First-principles data

Task: estimate the HSE06 result for an ordered ZnSe$_{0.2}$Te$_{0.8}$(1 0 0) slab (I$\bar{4}$m2) (6.4 Å film).
Answer: E$_{vac}$ − E$_{VBM}$ 5.75 eV

Task: estimate the PBEsol result for Ca$_{2}$NF (calcium nitride fluoride) (Fd$\bar{3}$m).
Answer: volume 15.0 Å³ per atom

Task: estimate the r2SCAN result for a BiSnCu$_{2}$(10$\bar{1}$0) slab (P$\bar{3}$m1) (3.7 Å film).
Answer: E$_{surf}$ 0.47 J m⁻²

Q: What does PBEsol give for a (010) film of Sr5Si4 (about 7 Å thick, with Ba for the outermost Sr)?
A: The workfunction is 2.85 eV.

Task: estimate the r2SCAN result for a V$_{Co}^{0}$ center in Cu$_{3}$Co$_{3}$S$_{8}$ (R$\bar{3}$m) (28-atom cell, from the pure elements).
Answer: formation enthalpy 3.25 eV

Q: What does HSE12 give for FeWV$_{2}$ (Fm$\bar{3}$m)?
A: The calculated energy band gap is 0.00 eV.

Q: What does EV93 give for a N$_{i}^{0}$ center in Mo$_{7}$V$_{2}$ (P$\bar{3}$m1) (36-atom cell)?
A: The density of states within about 0.4 eV of the Fermi energy is 0.596 states/eV per atom.

Task: estimate the LDA result for AlGa$_{4}$Y (Pmma).
Answer: density of states within about 0.4 eV of the Fermi energy 0.366 states/eV per atom

Q: What does r2SCAN give for a V$_{Ag}^{0}$ center (next to 12 Ag) in AlAg$_{7}$ (C2/m) (32-atom cell)?
A: The mean outward displacement of first-shell atoms from the defect site is -0.034 Å and the max. displacement of host atoms is 0.063 Å.

Task: estimate the SevenNet-l3i5 (machine-learned potential) result for a Cd$_{Hg}^{0}$ center in HgCd$_{3}$S$_{3}$Se (Amm2) (32-atom cell, from the pure elements).
Answer: formation enthalpy -1.02 eV

Task: estimate the r2SCAN result for an InCo$_{2}$Nb$_{2}$(1 0 0) slab (P4/mbm) (10.5 Å film).
Answer: workfunction 4.14 eV

Task: estimate the HSE06 result for GeC (germanium carbide) (P6$_{3}$/mmc).
Answer: calculated widest gap in the density of states around E$_{F}$ 1.056 eV and calculated energy gap between occupied and unoccupied states 1.056 eV

Task: estimate the r2SCAN result for a V$_{Sb}^{0}$ center (next to 2 Al and 2 In) in ordered In$_{0.6}$Al$_{0.4}$Sb (I$\bar{4}$m2) (30-atom cell).
Answer: mean outward displacement of first-shell atoms from the defect site -0.246 Å and max. displacement of host atoms 1.423 Å

Q: What does PBEsol give for a Li$_{Ni}$ center (site 3 of 3) in Ni$_{6}$Fe (I4/mmm) (3.33% Li)?
A: The density of states within about 0.4 eV of the Fermi energy is 1.290 states/eV per atom, the spin polarisation of the electronic states near the Fermi level is -52.86 %, the net spin magnetisation per cell is 29.89 Bohr magnetons and the maximum local spin moment is 2.563 Bohr magnetons.

Task: estimate the PBEsol result for Cu$_{2}$AgCo$_{2}$ (P3m1).
Answer: density of states within about 0.4 eV of the Fermi energy 0.733 states/eV per atom, spin polarisation of the electronic states near the Fermi level -50.54 % and maximum local spin moment 1.668 Bohr magnetons

Task: estimate the HSE06 result for YZnRhGe2 (I-4m2).
Answer: calculated energy band gap 0.00 eV